1. delta-YH2 in Fm-3m: PET-MAD-S 1.6 (machine-learned potential) wavenumber of the lowest-lying optical phonon at the Brillouin zone centre (negative if imaginary) 899.4 1/cm